DFT results

According to PBEsol ΔSCF on r²SCAN+rVV10 geometries, a surface Hf atom (bonded to 6 O and H; 1.4 Å below the adsorbate-free surface's top heavy atom) beside intact adsorbed SiHMe3 on clean monoclinic HfO2(-111) surface (adsorbate coverage of 0.76 per nm²) (remark: its lab check passed, but had no case like this; its calibration, in a metal, may not carry over; less sure for a transition metal in a compound) has a core-level Hf 4f7/2 binding energy (from the vacuum level of the adsorbate-free surface, calibrated to one measured line) of 21.27 eV.

At the PBEsol ΔSCF on r²SCAN+rVV10 geometries level, a Hf atom (bonded to 4 N, and to O of the surface) of intact adsorbed Hf(NMe2)4 on uncovered (111) face of In2O3 in its bixbyite form (adsorbate coverage of 0.56 per nm²) (remark: its lab check passed, but had no case like this; its calibration, in a metal, may not carry over; less sure for a transition metal in a compound) shows a core-level Hf 4f7/2 binding energy (from the vacuum level of the adsorbate-free surface, calibrated to one measured line) of 20.64 eV.

According to RPBE ΔSCF on r²SCAN+rVV10 geometries, a Hf atom (in C12H33HfN4, which has no bond to the surface; bonded to 4 N) of reacted Hf(NEtMe)4 (turned into C12H33HfN4 (with H from the slab, with no bond to the surface)) on H-covered Ru(0001) (θ = 1 ML, fcc sites) (adsorbate coverage of 0.63 per nm²) (remark: its lab check passed, but had no case like this; its calibration, in a metal, may not carry over; other products may be lower; a charge-transfer final state, so the main line may lie higher; less sure for a transition metal in a compound) has a core-level Hf 4f7/2 binding energy (from the Fermi level, calibrated to one measured line) of 16.11 eV.